Relaxed structures from a DFT study of F at the coincidence interface of Cu(111) with Ta-terminated rock-salt TaN(111)

They can include metastable forms and reference structures, such as a clean host or a free molecule. Learned potentials proposed many of the starting structures, and made any amorphous part.

A periodic cell (Cu90FN27Ta36), relaxed in r2SCAN with the first 31 atoms held:
154
Lattice="8.849 2.1896 0 -6.3207 6.5687 0 -0.1344 -0.0832 24.7872" pbc="T T T"
N 7.215 2.768 20.003
N 2.068 4.055 20.027
N 5.17 4.877 20.002
N -0.067 6.263 20.035
N 3.069 7.155 19.972
N 1.239 1.227 20.11
N 4.241 1.917 20.127
N -2.952 5.534 20.111
N -0.879 3.367 20.163
Ta 1.726 5.855 21.244
Ta 2.958 0.715 21.276
Ta 5.993 1.456 21.348
Ta 3.802 3.659 21.331
Ta 0.859 2.966 21.392
Ta -4.254 4.325 21.374
Ta -1.238 5.134 21.383
Ta -6.3 6.526 21.372
Ta -2.135 2.138 21.494
Cu 2.815 2.217 23.488
Cu 1.881 4.418 23.471
Cu -4.516 6.466 23.514
Cu 0.386 6.465 23.469
Cu 2.893 6.743 23.49
Cu -1.986 6.762 23.5
Cu 0.352 1.827 23.629
Cu 7.64 2.165 23.6
Cu 5.226 2.514 23.591
Cu -0.539 4.129 23.614
Cu -2.955 4.54 23.603
Cu 4.375 4.782 23.573
Cu -2.065 2.259 23.967
Cu 3.159 3.789 0.816
Cu -0.685 5.919 0.824
Cu -5.778 5.996 0.827
Cu 1.846 5.96 0.808
Cu 1.871 1.554 0.897
Cu 4.344 1.59 0.887
Cu 0.665 3.703 0.915
Cu -3.185 5.996 0.896
Cu 4.397 6.061 0.888
Cu 0.486 8.119 0.902
Cu -0.68 1.536 1.046
Cu -1.905 3.811 1.047
Cu 5.6 3.795 1.027
Cu 0.581 5.231 2.923
Cu 3.107 5.232 2.912
Cu 1.842 7.42 2.917
Cu 0.606 0.843 3.01
Cu 3.112 0.854 3.001
Cu -0.66 3.043 3.031
Cu 1.87 3.033 2.978
Cu 4.353 3.03 3.002
Cu 6.889 3.022 3.027
Cu -4.481 5.253 2.966
Cu -1.949 5.26 3.013
Cu 5.623 5.251 3.023
Cu -0.702 7.405 2.973
Cu 8.171 2.295 5.047
Cu 1.839 4.503 5.015
Cu 4.352 4.497 5.047
Cu 0.582 6.685 5.013
Cu 3.1 6.684 5.008
Cu -1.953 2.309 5.061
Cu 0.588 2.306 5.074
Cu 3.103 2.303 5.089
Cu 5.623 2.3 5.066
Cu -3.22 4.511 5.067
Cu -0.682 4.512 5.056
Cu -4.473 6.687 5.084
Cu -1.954 6.695 5.089
Cu -0.686 1.558 7.104
Cu -1.95 3.777 7.107
Cu 0.583 3.781 7.106
Cu 3.071 3.769 7.132
Cu 5.607 3.769 7.101
Cu -5.737 5.929 7.127
Cu -0.673 5.978 7.129
Cu 1.838 5.955 7.105
Cu 4.343 5.959 7.099
Cu 0.579 8.126 7.098
Cu 1.836 1.572 7.174
Cu 4.363 1.578 7.176
Cu -3.218 5.957 7.172
Cu -0.667 3.01 9.106
Cu 6.848 3.014 9.096
Cu 5.619 5.259 9.107
Cu 0.544 0.754 9.2
Cu 4.293 3.096 9.198
Cu 0.602 5.231 9.214
Cu 3.08 5.244 9.22
Cu -1.868 5.25 9.188
Cu 1.824 7.385 9.208
Cu 3.098 0.845 9.263
Cu 1.778 3.021 9.26
Cu -4.453 5.184 9.256
Cu -0.679 7.46 9.261
F -1.981 2.279 11.139
Cu -2.929 4.577 11.25
Cu 0.507 2.011 11.275
Cu 7.83 2.187 11.255
Cu 5.376 2.475 11.279
Cu -0.445 4.301 11.254
Cu 4.398 4.805 11.295
Cu 2.98 2.321 11.359
Cu 1.945 4.493 11.394
Cu -4.437 6.583 11.352
Cu 0.5 6.583 11.401
Cu -1.903 6.754 11.362
Cu 3.025 6.793 11.393
Ta -1.948 2.337 13.149
Ta 0.209 0.16 13.477
Ta 1.01 3.063 13.536
Ta 3.914 3.69 13.548
Ta -4.095 4.54 13.493
Ta -1.158 5.252 13.524
Ta 3.1 0.868 13.565
Ta 5.998 1.519 13.554
Ta 1.812 5.941 13.685
N 5.732 3.373 14.617
N -0.376 1.841 14.703
N -2.39 3.916 14.702
N 3.648 5.466 14.747
N 1.449 7.806 14.716
N -4.492 6.198 14.815
N 2.611 2.483 14.941
N 0.393 4.621 14.899
N -1.625 6.88 14.939
Ta 2.247 4.324 15.976
Ta 0.207 6.478 15.987
Ta 4.464 2.163 16.137
Ta 7.246 2.817 16.127
Ta 5.239 4.929 16.129
Ta 3.056 7.147 16.125
Ta 1.23 1.214 16.17
Ta -0.876 3.359 16.183
Ta -2.936 5.542 16.175
N 3.095 0.855 17.172
N 1.018 3.051 17.266
N -1.103 5.263 17.256
N 3.757 3.786 17.431
N 1.736 5.874 17.486
N -0.283 7.973 17.466
N -0.02 -0.037 17.587
N -4.234 4.341 17.581
N -2.11 2.155 17.669
Ta -0.269 1.834 18.711
Ta 2.555 2.355 18.697
Ta 5.396 3.084 18.703
Ta -2.373 4.014 18.708
Ta 0.349 4.537 18.695
Ta -4.463 6.229 18.667
Ta -1.756 6.802 18.7
Ta 3.38 5.318 18.881
Ta 1.25 7.53 18.898

A periodic cell (Cu90FN27Ta36), relaxed in r2SCAN with the first 31 atoms held:
154
Lattice="8.849 2.1896 0 -6.3207 6.5687 0 -0.1344 -0.0832 24.7872" pbc="T T T"
N 7.215 2.768 20.003
N 2.068 4.055 20.027
N 5.17 4.877 20.002
N -0.067 6.263 20.035
N 3.069 7.155 19.972
N 1.239 1.227 20.11
N 4.241 1.917 20.127
N -2.952 5.534 20.111
N -0.879 3.367 20.163
Ta 1.726 5.855 21.244
Ta 2.958 0.715 21.276
Ta 5.993 1.456 21.348
Ta 3.802 3.659 21.331
Ta 0.859 2.966 21.392
Ta -4.254 4.325 21.374
Ta -1.238 5.134 21.383
Ta -6.3 6.526 21.372
Ta -2.135 2.138 21.494
Cu 2.815 2.217 23.488
Cu 1.881 4.418 23.471
Cu -4.516 6.466 23.514
Cu 0.386 6.465 23.469
Cu 2.893 6.743 23.49
Cu -1.986 6.762 23.5
Cu 0.352 1.827 23.629
Cu 7.64 2.165 23.6
Cu 5.226 2.514 23.591
Cu -0.539 4.129 23.614
Cu -2.955 4.54 23.603
Cu 4.375 4.782 23.573
Cu -2.065 2.259 23.967
Cu 3.161 3.792 0.809
Cu -0.684 5.921 0.816
Cu -5.778 5.999 0.819
Cu 1.847 5.962 0.798
Cu 1.873 1.554 0.892
Cu 4.342 1.592 0.883
Cu 0.669 3.703 0.906
Cu -3.184 6.001 0.892
Cu 4.399 6.067 0.88
Cu 0.484 8.12 0.894
Cu -0.678 1.537 1.038
Cu -1.903 3.816 1.038
Cu 5.598 3.798 1.018
Cu 0.584 5.234 2.904
Cu 3.109 5.24 2.896
Cu 1.843 7.422 2.9
Cu 0.609 0.846 2.998
Cu 3.113 0.859 3.002
Cu -0.657 3.047 3.013
Cu 1.875 3.037 2.965
Cu 4.352 3.035 2.99
Cu 6.888 3.025 3.009
Cu -4.481 5.262 2.954
Cu -1.948 5.266 3.002
Cu 5.624 5.259 3.005
Cu -0.704 7.407 2.959
Cu -1.953 2.317 5.031
Cu 0.597 2.312 5.046
Cu 5.621 2.302 5.04
Cu 8.172 2.296 5.018
Cu -3.223 4.524 5.046
Cu -0.675 4.518 5.029
Cu 1.847 4.511 4.992
Cu 4.351 4.511 5.021
Cu 0.58 6.684 4.988
Cu 3.101 6.695 4.992
Cu 3.107 2.313 5.087
Cu -4.471 6.696 5.084
Cu -1.953 6.7 5.088
Cu -0.682 1.563 7.045
Cu -1.945 3.797 7.06
Cu 0.602 3.79 7.07
Cu 3.081 3.787 7.122
Cu 5.599 3.78 7.054
Cu -5.737 5.941 7.116
Cu -0.671 5.976 7.118
Cu 1.841 5.963 7.075
Cu 4.344 5.979 7.075
Cu 0.575 8.118 7.053
Cu 1.839 1.584 7.175
Cu 4.367 1.586 7.173
Cu -3.22 5.969 7.179
Cu -0.644 3.033 9.023
Cu 6.847 2.993 9
Cu 5.622 5.285 9.047
Cu 0.542 0.764 9.174
Cu 4.293 3.106 9.189
Cu 0.617 5.233 9.185
Cu -1.87 5.278 9.189
Cu 3.095 5.267 9.193
Cu 1.827 7.398 9.172
Cu 3.088 0.848 9.289
Cu 1.792 3.02 9.264
Cu -4.441 5.212 9.289
Cu -0.677 7.465 9.254
Cu -1.928 2.243 10.841
Cu 7.731 2.183 11.232
Cu -0.363 4.222 11.246
Cu 0.45 1.953 11.263
Cu 2.959 2.306 11.345
Cu 5.357 2.601 11.297
Cu -2.729 4.479 11.264
Cu 4.485 4.895 11.277
Cu -1.846 6.815 11.347
Cu 2.95 6.774 11.302
Cu 2.021 4.479 11.38
Cu 0.51 6.525 11.381
F -4.443 6.295 12.248
Ta -1.963 2.341 13.313
Ta 0.172 0.188 13.446
Ta 5.997 1.524 13.529
Ta 1.026 3.069 13.522
Ta 3.919 3.696 13.516
Ta -4.067 4.499 13.472
Ta -1.136 5.263 13.504
Ta 3.124 0.883 13.553
Ta 1.826 5.948 13.657
N -0.338 1.824 14.739
N 5.692 3.337 14.678
N -2.402 3.964 14.745
N 3.65 5.483 14.748
N 1.467 7.808 14.698
N -4.504 6.189 14.774
N 2.637 2.489 14.933
N 0.407 4.631 14.9
N -1.622 6.898 14.931
Ta 2.251 4.338 15.983
Ta 0.222 6.487 15.996
Ta 7.256 2.795 16.15
Ta 3.052 7.155 16.15
Ta 1.233 1.18 16.179
Ta 4.47 2.168 16.17
Ta -0.877 3.36 16.193
Ta 5.23 4.93 16.156
Ta -2.963 5.552 16.187
N 3.1 0.863 17.177
N 1.021 3.044 17.248
N -1.108 5.266 17.242
N 3.752 3.79 17.442
N 1.729 5.867 17.502
N -0.281 7.965 17.48
N -0.022 -0.029 17.617
N -4.23 4.338 17.6
N -2.107 2.152 17.674
Ta -0.27 1.848 18.715
Ta 2.546 2.359 18.695
Ta 5.398 3.085 18.699
Ta -2.364 4.01 18.708
Ta 0.349 4.536 18.697
Ta -4.464 6.227 18.672
Ta -1.752 6.795 18.698
Ta 3.376 5.324 18.886
Ta 1.252 7.528 18.905

A periodic cell (Cu91FN27Ta36), relaxed in r2SCAN with the first 31 atoms held:
155
Lattice="8.849 2.1896 0 -6.3207 6.5687 0 -0.1344 -0.0832 24.7872" pbc="T T T"
N 7.215 2.768 20.003
N 2.068 4.055 20.027
N 5.17 4.877 20.002
N -0.067 6.263 20.035
N 3.069 7.155 19.972
N 1.239 1.227 20.11
N 4.241 1.917 20.127
N -2.952 5.534 20.111
N -0.879 3.367 20.163
Ta 1.726 5.855 21.244
Ta 2.958 0.715 21.276
Ta 5.993 1.456 21.348
Ta 3.802 3.659 21.331
Ta 0.859 2.966 21.392
Ta -4.254 4.325 21.374
Ta -1.238 5.134 21.383
Ta -6.3 6.526 21.372
Ta -2.135 2.138 21.494
Cu 2.815 2.217 23.488
Cu 1.881 4.418 23.471
Cu -4.516 6.466 23.514
Cu 0.386 6.465 23.469
Cu 2.893 6.743 23.49
Cu -1.986 6.762 23.5
Cu 0.352 1.827 23.629
Cu 7.64 2.165 23.6
Cu 5.226 2.514 23.591
Cu -0.539 4.129 23.614
Cu -2.955 4.54 23.603
Cu 4.375 4.782 23.573
Cu -2.065 2.259 23.967
Cu 3.209 3.764 0.791
Cu -0.643 5.894 0.813
Cu 1.89 5.93 0.791
Cu -5.736 5.966 0.815
Cu 1.917 1.52 0.871
Cu 4.39 1.564 0.878
Cu 0.714 3.67 0.881
Cu -3.14 5.973 0.886
Cu 4.446 6.039 0.877
Cu 0.532 8.085 0.892
Cu -0.639 1.505 1.016
Cu -1.857 3.793 1.034
Cu 5.646 3.767 1.018
Cu 1.951 2.986 2.927
Cu -4.403 5.209 2.946
Cu 0.656 5.179 2.887
Cu 3.185 5.188 2.88
Cu -0.629 7.354 2.948
Cu 1.918 7.367 2.889
Cu 0.684 0.795 2.963
Cu 3.19 0.808 2.978
Cu -0.582 2.996 2.988
Cu 4.43 2.986 2.974
Cu 6.965 2.975 2.991
Cu -1.873 5.216 3
Cu 5.7 5.211 3.001
Cu 0.701 2.241 5.005
Cu 3.215 2.243 5.041
Cu 5.727 2.234 5.013
Cu 8.277 2.228 4.983
Cu -1.846 2.25 5.011
Cu -0.575 4.442 5.014
Cu 1.949 4.433 4.956
Cu 4.458 4.442 5.008
Cu -3.119 4.451 5.049
Cu -4.364 6.625 5.046
Cu 0.681 6.609 4.967
Cu 3.206 6.618 4.971
Cu -1.847 6.627 5.069
Cu -0.548 1.483 7.015
Cu 0.733 3.695 7.038
Cu 5.743 3.693 7.029
Cu 1.968 5.846 7.029
Cu 0.706 8.033 7.012
Cu 1.988 1.506 7.105
Cu 4.499 1.493 7.122
Cu -1.819 3.703 7.063
Cu 3.215 3.7 7.073
Cu -5.607 5.851 7.056
Cu -0.544 5.867 7.098
Cu 4.472 5.884 7.083
Cu -3.088 5.878 7.163
Cu -0.46 2.941 9.012
Cu 7.017 2.901 8.986
Cu 1.981 7.22 9.044
Cu 0.751 0.707 9.067
Cu 4.459 3.001 9.095
Cu 5.779 5.163 9.061
Cu 1.988 2.946 9.206
Cu -4.317 5.092 9.238
Cu -1.74 5.141 9.209
Cu 0.756 5.11 9.198
Cu 3.251 5.129 9.208
Cu -3.068 7.328 9.249
Cu -0.531 7.306 9.151
Cu 8.296 2.054 10.899
Cu -1.695 2.201 10.857
Cu 5.628 2.293 11.031
Cu 0.763 1.964 11.218
Cu 3.231 2.275 11.349
Cu -0.333 4.194 11.29
Cu -2.786 4.4 11.293
Cu 4.688 4.582 11.281
Cu -4.308 6.439 11.332
Cu 0.597 6.553 11.339
Cu 2.089 4.394 11.378
Cu 3.174 6.58 11.364
Cu -1.817 6.673 11.355
F 7.25 2.798 12.755
Ta -2.057 2.589 13.398
Ta 0.34 0.14 13.468
Ta 0.98 3.072 13.538
Ta -4.116 4.548 13.509
Ta -1.173 5.265 13.54
Ta 3.055 0.869 13.569
Ta 5.832 1.421 13.564
Ta 3.861 3.749 13.565
Ta 1.775 5.952 13.636
N 5.664 3.331 14.626
N 1.391 7.795 14.618
N -0.377 1.843 14.71
N 3.605 5.52 14.816
N -2.456 4.029 14.863
N 0.393 4.667 14.937
N -4.513 6.174 14.896
N 2.585 2.49 14.952
N -1.667 6.871 14.986
Ta 2.228 4.325 15.987
Ta 7.24 2.766 16.088
Ta 0.208 6.52 16.06
Ta 2.916 7.157 16.134
Ta 1.17 1.236 16.191
Ta 4.441 2.174 16.153
Ta -0.874 3.363 16.233
Ta 5.208 4.859 16.165
Ta -2.931 5.611 16.261
N 3.049 0.899 17.212
N 1.012 3.063 17.296
N -1.097 5.264 17.299
N 3.725 3.783 17.453
N -4.271 4.338 17.515
N 1.72 5.854 17.524
N -0.32 8 17.517
N -0.026 -0.022 17.617
N -2.105 2.127 17.661
Ta -0.288 1.835 18.717
Ta 2.547 2.353 18.718
Ta 5.378 3.115 18.716
Ta -2.4 3.999 18.695
Ta 0.342 4.543 18.725
Ta -4.465 6.203 18.67
Ta -1.779 6.802 18.713
Ta 3.377 5.334 18.89
Ta 1.258 7.53 18.908

A periodic cell (Cu90FN27Ta36), relaxed in r2SCAN with the first 31 atoms held:
154
Lattice="8.849 2.1896 0 -6.3207 6.5687 0 -0.1344 -0.0832 24.7872" pbc="T T T"
N 7.215 2.768 20.003
N 2.068 4.055 20.027
N 5.17 4.877 20.002
N -0.067 6.263 20.035
N 3.069 7.155 19.972
N 1.239 1.227 20.11
N 4.241 1.917 20.127
N -2.952 5.534 20.111
N -0.879 3.367 20.163
Ta 1.726 5.855 21.244
Ta 2.958 0.715 21.276
Ta 5.993 1.456 21.348
Ta 3.802 3.659 21.331
Ta 0.859 2.966 21.392
Ta -4.254 4.325 21.374
Ta -1.238 5.134 21.383
Ta -6.3 6.526 21.372
Ta -2.135 2.138 21.494
Cu 2.815 2.217 23.488
Cu 1.881 4.418 23.471
Cu -4.516 6.466 23.514
Cu 0.386 6.465 23.469
Cu 2.893 6.743 23.49
Cu -1.986 6.762 23.5
Cu 0.352 1.827 23.629
Cu 7.64 2.165 23.6
Cu 5.226 2.514 23.591
Cu -0.539 4.129 23.614
Cu -2.955 4.54 23.603
Cu 4.375 4.782 23.573
Cu -2.065 2.259 23.967
Cu 3.157 3.805 0.812
Cu -0.686 5.933 0.817
Cu -5.782 6.013 0.818
Cu 1.844 5.976 0.797
Cu 1.869 1.569 0.896
Cu 4.337 1.605 0.882
Cu 0.666 3.718 0.909
Cu -3.186 6.014 0.889
Cu 4.396 6.08 0.875
Cu 0.479 8.135 0.894
Cu -0.681 1.551 1.042
Cu -1.904 3.827 1.035
Cu 5.593 3.81 1.019
Cu -4.487 5.287 2.948
Cu 0.579 5.257 2.905
Cu 3.104 5.266 2.896
Cu 1.835 7.448 2.899
Cu 0.603 0.869 3.004
Cu 3.106 0.882 3.005
Cu 6.881 3.047 3.012
Cu -0.66 3.069 3.015
Cu 1.87 3.061 2.971
Cu 4.344 3.057 2.992
Cu -1.953 5.289 2.997
Cu 5.619 5.281 3
Cu -0.711 7.43 2.958
Cu -1.958 2.346 5.028
Cu 5.611 2.332 5.042
Cu 8.164 2.33 5.027
Cu 1.843 4.545 4.994
Cu 4.344 4.544 5.016
Cu -3.232 4.557 5.035
Cu -0.681 4.551 5.023
Cu 0.571 6.719 4.987
Cu 3.091 6.738 4.987
Cu 0.592 2.343 5.056
Cu 3.097 2.342 5.098
Cu -4.481 6.73 5.093
Cu -1.96 6.732 5.087
Cu -1.96 3.838 7.038
Cu 5.592 3.814 7.049
Cu -0.683 1.6 7.059
Cu 0.596 3.832 7.066
Cu 3.078 3.827 7.12
Cu -5.747 6.007 7.143
Cu -0.677 6.016 7.114
Cu 1.837 6.01 7.067
Cu 4.32 6.029 7.057
Cu 0.564 8.159 7.057
Cu 1.825 1.626 7.206
Cu 4.36 1.623 7.186
Cu -3.225 6.008 7.172
Cu 6.85 3.041 9.007
Cu -0.669 3.078 8.998
Cu 5.583 5.341 9.005
Cu 4.283 3.147 9.2
Cu -1.871 5.312 9.175
Cu 0.614 5.277 9.172
Cu 3.079 5.308 9.2
Cu 1.83 7.435 9.158
Cu 0.532 0.855 9.322
Cu 3.086 0.897 9.282
Cu 1.777 3.087 9.265
Cu -4.466 5.254 9.26
Cu -0.674 7.506 9.271
Cu -2.012 2.339 10.796
Cu 7.638 2.117 11.183
Cu -0.372 4.222 11.172
Cu 5.341 2.677 11.333
Cu -2.763 4.577 11.289
Cu 4.458 4.954 11.283
Cu 2.911 2.313 11.36
Cu 2.029 4.537 11.376
Cu -4.339 6.539 11.361
Cu 0.482 6.48 11.4
Cu -1.868 6.881 11.377
Cu 2.973 6.888 11.37
F -0.062 1.842 12.189
Ta -2.009 2.348 13.319
Ta 0.214 0.13 13.442
Ta 6.007 1.519 13.533
Ta 1.045 3.065 13.501
Ta 3.887 3.7 13.504
Ta -4.094 4.54 13.474
Ta -1.129 5.248 13.49
Ta 3.11 0.859 13.572
Ta 1.834 5.941 13.668
N -0.339 1.82 14.719
N 5.682 3.348 14.659
N -2.392 3.956 14.734
N 1.472 7.803 14.712
N 3.645 5.47 14.752
N -4.517 6.187 14.813
N 2.61 2.512 14.938
N 0.433 4.599 14.887
N -1.607 6.872 14.935
Ta 2.264 4.349 16.017
Ta 0.221 6.474 15.993
Ta 4.473 2.162 16.148
Ta 7.252 2.805 16.143
Ta 5.23 4.936 16.15
Ta 1.225 1.201 16.185
Ta -0.871 3.353 16.191
Ta -2.951 5.541 16.185
Ta 3.046 7.129 16.154
N 3.101 0.859 17.168
N -1.103 5.257 17.247
N 1.02 3.048 17.263
N 3.768 3.776 17.447
N 1.723 5.868 17.518
N -0.284 7.964 17.47
N -0.022 -0.034 17.601
N -4.228 4.337 17.6
N -2.112 2.156 17.677
Ta -0.274 1.837 18.716
Ta 2.551 2.348 18.695
Ta 5.402 3.079 18.704
Ta -2.367 4.011 18.709
Ta 0.347 4.534 18.701
Ta -4.461 6.228 18.666
Ta -1.754 6.801 18.698
Ta 3.374 5.325 18.884
Ta 1.254 7.524 18.899

A periodic cell (Cu90FN27Ta36), relaxed in r2SCAN with the first 31 atoms held:
154
Lattice="8.849 2.1896 0 -6.3207 6.5687 0 -0.1344 -0.0832 24.7872" pbc="T T T"
N 7.215 2.768 20.003
N 2.068 4.055 20.027
N 5.17 4.877 20.002
N -0.067 6.263 20.035
N 3.069 7.155 19.972
N 1.239 1.227 20.11
N 4.241 1.917 20.127
N -2.952 5.534 20.111
N -0.879 3.367 20.163
Ta 1.726 5.855 21.244
Ta 2.958 0.715 21.276
Ta 5.993 1.456 21.348
Ta 3.802 3.659 21.331
Ta 0.859 2.966 21.392
Ta -4.254 4.325 21.374
Ta -1.238 5.134 21.383
Ta -6.3 6.526 21.372
Ta -2.135 2.138 21.494
Cu 2.815 2.217 23.488
Cu 1.881 4.418 23.471
Cu -4.516 6.466 23.514
Cu 0.386 6.465 23.469
Cu 2.893 6.743 23.49
Cu -1.986 6.762 23.5
Cu 0.352 1.827 23.629
Cu 7.64 2.165 23.6
Cu 5.226 2.514 23.591
Cu -0.539 4.129 23.614
Cu -2.955 4.54 23.603
Cu 4.375 4.782 23.573
Cu -2.065 2.259 23.967
Cu 3.168 3.79 0.807
Cu -0.677 5.919 0.818
Cu -5.771 5.997 0.819
Cu 1.853 5.959 0.798
Cu 1.879 1.552 0.892
Cu 4.349 1.59 0.882
Cu 0.676 3.701 0.906
Cu -3.177 5.998 0.891
Cu 4.405 6.064 0.88
Cu 0.49 8.118 0.894
Cu -0.672 1.535 1.037
Cu -1.896 3.814 1.038
Cu 5.604 3.795 1.02
Cu 0.595 5.23 2.907
Cu 3.118 5.235 2.896
Cu 1.853 7.42 2.897
Cu 0.62 0.843 2.998
Cu 3.125 0.853 3.001
Cu -0.644 3.043 3.013
Cu 1.887 3.032 2.967
Cu 4.362 3.029 2.991
Cu 6.899 3.021 3.009
Cu -4.469 5.258 2.952
Cu -1.935 5.261 3.002
Cu 5.636 5.253 3.006
Cu -0.693 7.404 2.959
Cu -1.933 2.311 5.03
Cu 5.636 2.295 5.04
Cu 8.184 2.291 5.02
Cu -3.206 4.517 5.041
Cu -0.658 4.511 5.032
Cu 1.86 4.503 4.998
Cu 4.364 4.503 5.018
Cu 0.596 6.681 4.988
Cu 3.111 6.691 4.984
Cu 0.613 2.306 5.052
Cu 3.121 2.302 5.088
Cu -4.458 6.688 5.082
Cu -1.936 6.693 5.087
Cu 5.624 3.772 7.041
Cu -0.659 1.554 7.058
Cu -1.923 3.788 7.061
Cu 0.613 3.776 7.083
Cu 3.095 3.772 7.118
Cu -5.728 5.937 7.117
Cu -0.649 5.97 7.115
Cu 1.855 5.955 7.074
Cu 4.352 5.975 7.057
Cu 0.591 8.112 7.059
Cu 1.86 1.574 7.181
Cu 4.386 1.576 7.175
Cu -3.2 5.958 7.167
Cu 6.87 2.986 9.009
Cu 5.619 5.281 9.014
Cu -0.637 3.004 9.053
Cu 0.581 0.752 9.202
Cu 4.319 3.103 9.169
Cu -4.436 5.193 9.248
Cu 0.623 5.212 9.187
Cu 3.105 5.245 9.178
Cu -1.846 5.26 9.174
Cu 1.831 7.377 9.18
Cu 3.122 0.862 9.293
Cu 1.81 3.004 9.288
Cu -0.671 7.456 9.268
Cu -2.028 2.263 10.844
Cu 7.728 2.157 11.249
Cu 0.323 1.902 11.288
Cu 5.339 2.558 11.274
Cu -0.393 4.193 11.252
Cu -2.801 4.547 11.255
Cu 1.992 4.574 11.289
Cu 4.471 4.898 11.27
Cu -4.406 6.52 11.338
Cu 0.469 6.525 11.383
Cu -1.886 6.784 11.356
Cu 2.99 6.815 11.375
F 2.712 2.526 12.314
Ta -1.922 2.376 13.312
Ta 0.214 0.164 13.452
Ta 6.011 1.519 13.529
Ta 0.978 3.072 13.538
Ta 3.971 3.728 13.521
Ta -4.061 4.556 13.463
Ta -1.143 5.256 13.521
Ta 3.113 0.833 13.553
Ta 1.828 5.936 13.65
N 5.713 3.356 14.648
N 3.659 5.473 14.714
N 1.468 7.792 14.709
N -0.321 1.834 14.764
N -2.395 3.967 14.78
N -4.486 6.2 14.817
N 2.619 2.498 14.925
N 0.423 4.631 14.918
N -1.621 6.887 14.934
Ta 2.278 4.358 16.018
Ta 0.218 6.492 16.004
Ta 4.47 2.182 16.144
Ta 7.239 2.796 16.137
Ta 3.047 7.113 16.132
Ta 1.249 1.201 16.206
Ta -0.864 3.363 16.222
Ta 5.212 4.922 16.153
Ta -2.95 5.558 16.213
N 3.118 0.876 17.186
N 1.034 3.053 17.266
N -1.101 5.268 17.258
N 3.758 3.769 17.463
N 1.719 5.878 17.518
N -0.292 7.972 17.482
N -4.232 4.334 17.597
N -6.349 6.524 17.586
N -2.113 2.153 17.667
Ta -0.276 1.833 18.705
Ta 2.545 2.349 18.708
Ta 5.403 3.089 18.709
Ta -2.371 4.008 18.709
Ta 0.35 4.536 18.705
Ta -4.472 6.221 18.661
Ta -1.753 6.795 18.706
Ta 3.374 5.328 18.886
Ta 1.255 7.528 18.907
